DFT results

PBE0-D3(BJ)//ωB97X-D3(BJ) predicts that the gas-phase ligand exchange WO2(C2H5)Cl + Zn(C2H5)2 → WO2(C2H5)2 + Zn(C2H5)Cl (remark: not checked against measurements) has an enthalpy of reaction at 298 K of -28.0 kJ mol⁻¹.
RPBE on r²SCAN geometries predicts that Ta hopping between interstitial positions in hexagonal NbN in P6̄m2, #187 (remark: not checked against measurements; the whole cell distorts, so it may depend on the cell's size; a lower path may be missing) has a migration barrier E_m (∥ [001]) of 3.07 eV, a migration barrier in all three dimensions of 3.17 eV and a highest saddle-point energy along the Ta diffusion path relative to bulk Ta of 13.51 eV.
r2SCAN predicts that an O atom (bonded to 3 In and 1 Zn; 2.76 Å from the defect) at interstitial H (charge -1; as a hydroxyl; nearest metals In at 2.6 Å, In at 2.8 Å, In at 2.8 Å, In at 2.8 Å and In at 2.8 Å) in amorphous In-Zn oxide (In:Zn = 5:1) (remark: such values missed their lab check; a learned potential made the glass; it may ionize in a larger cell; metals trap two of the electrons, and in HSE06 such forms are almost never as stable as charge +1; includes a lasting rearrangement of the glass) has a ¹⁷O quadrupolar coupling constant C_Q of -2.27 MHz and an asymmetry parameter η of the electric field gradient tensor of 0.77.
r²SCAN+rVV10 on rev-vdW-DF2 geometries gives an ordered monolayer of the carboxylic acid C12H25NO2 (R-COOH → RCOO* + ½ H2, R = 11-aminoundecyl) on pristine Cu(100) (remark: not checked against measurements; a small difference, which magnifies errors) a reaction energy ΔE_r per molecule inserted into the monolayer (from 3.94 to 4.51 molecules/nm², negative if downhill) of -1.7 eV and a reaction energy ΔE_r per molecule inserted into the monolayer (from 4.51 to 5.26 molecules/nm², negative if downhill) of -2.7 eV.
HSE06 gives H interstitial near the HfO₂–Si(001) interface (0.8 Å into the amorphous HfO2 from interface 2, the lower (001) face of Si against HfO2, bonded to 1 O at charge +1, bonded to 2 Hf at charge -1) (remark: one site in one model; its rebonding leaves an atom further out short of a bond) a total spin magnetisation in charge state 0 of 1 Bohr magnetons, a closest-neighbor bond length of the H atom, to Si, charge state 0 of 1.551 Å, a Q(H) from IAO analysis, charge state 0 of -0.24 e and a largest Hirshfeld-projected spin on any one atom, an Si atom, charge state 0 of 0.52 Bohr magnetons.
PBEsol predicts that the band of the C-H stretch of CH2 bonded to C and N (the lower in wavenumber of 2 such; 3 modes per cell) at the reacting site after the step O-H* + Hf(NEt2)4 → O-Hf(NEt2)3* + HNEt2 on OH-terminated α-cristobalite SiO₂(101) with 4.9 single Si-OH groups per nm² (1.6 nm² surface cell) (remark: not checked against measurements; the product may have lower forms) has an IR intensity per cell from the dynamic dipole normal to the surface of 70 km/mol.
optB88-vdW//rev-vdW-DF2 gives Al(N(CH₃)₂)2(EtCp)* → Al(N(CH₃)₂)2* + EtCp* on the Al-terminated (101̄1) surface of Ni₂Al₃ (remark: the same calculation in rev-vdW-DF2 missed its lab check) a transition-state energy referenced to the vapor-phase reactant of -2.89 eV.
rev-vdW-DF2 gives the reaction Rh(hfac)(CO)₂* → Rh(CF₃C(O)CC(CF₃)O)(CO)₂* + H* on Rh(111) precovered with 11.4 Al per nm² (1.57 nm² cell, hfac: hexafluoroacetylacetonate) (remark: the layer has a lower arrangement that the search missed; the surface itself rearranges; the layer rearranges into a higher form than its reference, and a lower one may exist; the search may have missed a lower arrangement of the layer) a d(C–H) at the transition state for the bond being cleaved of 1.85 Å, a transition-state imaginary-mode wavenumber with immobile slab atoms, sign dropped of 950 cm-1, a net charge on the adsorbate at the saddle point (Bader partitioning) of -5.50 e and a zero-point energy correction to the forward activation energy of -0.27 eV.
HSE06 on r²SCAN geometries predicts that the P-4m2 phase of GaAlAs₂ in which magnesium substitutes for 12.5% of the gallium atoms (1.4×10²¹ dopants per cm³) (periodically doped ordered alloy, neutral impurities, r2SCAN cell parameters from before doping, excluding SOC) (remark: this method missed its lab check) has a rigid-band optical effective mass of the undoped host along the c axis at the same hole density of 0.493 m₀ and an optical mass m*_opt normal to c (undoped host, rigid bands, same hole concentration) of 0.495 m₀.
r2SCAN predicts that Co incorporated on the Hf sublattice in hafnon (HfSiO₄) (ground-state structure at each charge state q) (remark: a doubtful electronic state; not checked against measurements) has a defect relaxation volume for q = 0 of -5.3 Å3.
HSE06 predicts that a pair made of N incorporated on the O sublattice and N incorporated on the O sublattice in ordered Hf₀.₅Zr₀.₅O₂ in Pc, #7 (polar orthorhombic phase, Hf and Zr in alternate (001) planes, charge -1, spin 1/2, on the O site with 2 Hf and 1 Zr at a mean 2.11 Å and the O site with 2 Hf and 2 Zr at a mean 2.19 Å, about C1 symmetry, nucleus: Hf with 1 N at 2.10 Å and 6 O at 2.11 to 2.25 Å, 2.1 Å from the atom with the most spin) (remark: this charge is never the stable one) has a site spin magnetisation (Voronoi-cell integration) of 0.000 electrons, an integrated s spin density inside the atomic PAW sphere of -0.001 electrons and a d-orbital spin population in the atom's PAW sphere of -0.003 electrons.
ωB97M-V//ωB97X-D3(BJ) gives the product complex of the gas-phase protolysis Ti(N(CH3)2)3Cp + N2H4 → Ti(N(CH3)2)2(NH2NH)Cp + HN(CH3)2 (singlet state) (remark: not checked against measurements) a ΔH(298 K) relative to separated reactants of -48.8 kJ mol⁻¹.
HSE06//r²SCAN+rVV10 predicts that the reaction H(surface) + HBr(g) → Br(surface) + H2(g) on diamond(100)-(2×1), with one H on each dimer atom, after replacing 7.9 H per nm² by Br (1.01 nm² supercell) (remark: r2SCAN+rVV10 missed its lab check on metals) has an average reaction energy from zero to this coverage of 1.15 eV and a mean energy change of the reaction on going from 4.0 nm⁻² to this coverage of 1.40 eV.
PBE0-D3(BJ)//ωB97X-D3(BJ) gives an intermediate of the gas-phase ligand exchange Ni(Me-amd)2 + SiH2Cl2 → Ni(Me-amd)Cl + SiH2ClN(C(CH3)(NCH3))(CH3) (singlet, with both the old and the new bonds; Me-amd: N,N'-dimethylacetamidinate) (remark: not checked against measurements; spin-contaminated) a ΔH(298 K) relative to separated reactants of -63.0 kJ mol⁻¹.
RPBE//rev-vdW-DF2 predicts that the reaction Ni(CH2CHCH2)(Cp)* → Ni(Cp)* + CH2CHCH2* on Al/Ni-terminated NiAl(110) precovered with 4.3 C2H5 per nm² (supercell area of 0.94 nm²) (remark: the layer rearranges into a higher form than its reference, and a lower one may exist; DFT didn't follow the whole path; the clean surface's value is doubtful; it binds differently on the clean surface) has a TS energy shift, covered minus clean surface, gas-referenced of 2.06 eV.
r²SCAN on HSE06 geometries predicts that Zr on Hf's site next to Zr on Hf's site in monoclinic HfO2 in P21/c (charge -1, spin 1/2, about C1 symmetry, nucleus: Zr with 7 O at 2.10 to 2.27 Å, part of the defect, 3.29 Å from the atom with the most spin) has a site spin magnetisation (Voronoi-cell integration) of 0.230 electrons.